Calculated properties

Task: estimate the HSE result for Pt2Te2Se3S5 (P1).
Answer: calculated band gap 0.64 eV

Task: estimate the HSE result for the (001) surface plane of monoclinic Co<sub>2</sub>Sc<sub>5</sub> (C2/c, #15) (9.5 Å thick).
Answer: calculated band gap 0.00 eV